DFT results

[PBEsol] tetragonal PtPdNi2 in I-4m2, No. 119: lattice constant a = 3.675 Å, lattice constant c = 7.542 Å, density = 13.66 g/cm³, mean distance to the nearest neighbour = 2.599 Å
[PET-MAD-S 1.6 (machine-learned potential)] orthorhombic Ti2HfCN2 in Imm2, No. 44, -0.5% strain applied along the [100] axis: volume = 10.5 Å³ per atom